* indium(I) bromide (InBr), 2D slab: DFT-r2SCAN formation enthalpy -0.8 eV per atom